First-principles data

| Compound | Symmetry | Case | Method | Remark | Result |
|---|---|---|---|---|---|
| m-ZrO₂ | - | defect pair of a carbon substitutional on oxygen and an aluminum substitutional on zirconium (C_O–Al_Zr) | hybrid DFT (HSE06) | the host may rearrange around C_O(+4) | binding energy (positive if they attract) (Al_Zr(-1) + C_O(+4) → Al_Zr–C_O(+3)) 3.20 eV |
| alpha-Al₂O₃ | No. 167 | defect pair of the copper interstitial and a carbon substitutional on oxygen (Cuᵢ–C_O) | DFT (r2SCAN) | C_O–Cu_i(+7) may not be converged; the host may rearrange around C_O–Cu_i(+7); C_O(+4) may not be converged; a level of C_O–Cu_i may be missing | binding energy (positive if they attract) (C_O(+4) + Cu_i(+3) → C_O–Cu_i(+7)) -2.40 eV |
| 2H-WSe2 | P63/mmc | Cl on Se's site next to Mo on W's site | DFT (r2SCAN) | - | binding energy (positive if they attract) (Cl_Se(+1) + Mo_W(0) → Cl_Se–Mo_W(+1)) 0.05 eV |
| bixbyite Sc₂O₃ | - | defect pair of a silicon substitutional on scandium and a silicon substitutional on scandium (Si_Sc–Si_Sc) | hybrid DFT (HSE06) | the host may rearrange around Si_Sc–Si_Sc(+4) | binding energy (positive if they attract) (Si_Sc(+1) + Si_Sc(+1) + 2 h⁺ → Si_Sc–Si_Sc(+4)) 0.89 eV |
| molybdenite (MoS₂) | No. 194 | defect pair of a tungsten substitutional on molybdenum and a nitrogen substitutional on sulfur (W_Mo–N_S) | DFT (r2SCAN) | - | binding energy (positive if they attract) (N_S(0) + W_Mo(0) → N_S–W_Mo(0)) 0.08 eV; binding energy (positive if they attract) (N_S(-1) + W_Mo(0) → N_S–W_Mo(-1)) 0.07 eV |
| monoclinic HfO₂ | No. 14 | defect pair of a calcium substitutional on hafnium and a carbon substitutional on oxygen (Ca_Hf–C_O) | DFT (r2SCAN) | the host may rearrange around C_O–Ca_Hf(+4); the host may rearrange around C_O(+6); C_O(+6) may not be converged | binding energy (positive if they attract) (C_O(+6) + Ca_Hf(-2) → C_O–Ca_Hf(+4)) 3.33 eV |
| zinc blende GaP | - | defect pair of the hydrogen interstitial and an oxygen substitutional on phosphorus (Hᵢ–O_P) | hybrid DFT (HSE06) | - | binding energy (positive if they attract) (Fermi level at the valence band's top) 0.59 eV; binding energy (positive if they attract) (Fermi level at mid-gap) 1.65 eV; binding energy (positive if they attract) (Fermi level at the conduction band's bottom) 0.38 eV; binding energy (positive if they attract) (between neutral defects) 2.42 eV |
| wurtzite ZnO | No. 186 | defect pair of a silicon substitutional on zinc and an aluminum substitutional on zinc (Si_Zn–Al_Zn) | hybrid DFT (HSE06) | - | binding energy (positive if they attract) (Fermi level at the valence band's top) -1.16 eV; binding energy (positive if they attract) (Fermi level at mid-gap) -1.16 eV; binding energy (positive if they attract) (Fermi level at the conduction band's bottom) -1.16 eV; binding energy (positive if they attract) (between neutral defects) -1.16 eV |